DFT results

Ga3AlSeTe5 (space group Cm) / DFT-r2SCAN / volume 31 Å3/atom
double perovskite GeLa2MgO6, +3% [11-20] uniaxial strain / PET-OMAD-S (machine-learned potential) / volume 12 Å3/atom
orthorhombic O2Se (space group Pmc21), +3% [010] uniaxial strain / r2SCAN+D4 / calculated bandgap energy 4.2 eV
LaAuAsH (space group P3m1) / DFT-HSE06 / calculated bandgap energy 0.8 eV